4H-SiC, defect pair of N at the C position and Si on the C site, 4H polytype, charge 0, spin 1/2, on the hexagonal site of C and the quasi-cubic site of C, about Cs symmetry, nucleus: C with 4 Si at 1.87 to 1.91 Å, 3.53 Å from the atom with the most spin, mean of 2 alike
functional: HSE06
remark: this charge is never the stable one
isotropic ¹³C hyperfine coupling a: 19.6 MHz
axial ¹³C hyperfine coupling b (A∥ = a + 2b): 0.22 MHz
net spin on the atom (in its Voronoi cell): 0.004 electrons
net s spin on the atom (in its PAW sphere): 0.003 electrons
net p spin on the atom (in its PAW sphere): -0.001 electrons

C in Fd-3m, Li on C's site, charge +1, spin 1, about C3v symmetry, nucleus: C with 3 C at 1.51 Å and 1 Li at 2.24 Å, 2.78 Å from the atom with the most spin
functional: HSE06
remark: may be spin-contaminated
isotropic ¹³C hyperfine coupling a: -36.3 MHz
axial ¹³C hyperfine coupling b (A∥ = a + 2b): -17.6 MHz
net spin on the atom (in its Voronoi cell): -0.330 electrons
net s spin on the atom (in its PAW sphere): -0.017 electrons
net p spin on the atom (in its PAW sphere): -0.195 electrons